Calculated properties

Ti₄CrSb₂ (space group I4/mcm) was studied in r2SCAN, where its magnitude of the spin contribution to the titanium magnetic moment in the presence of SOC equals 0.20 Bohr magnetons, its magnitude of the spin contribution to the chromium magnetic moment in the presence of SOC equals 0.77 Bohr magnetons and its net spin moment with SOC equals 0.28 μB per formula unit.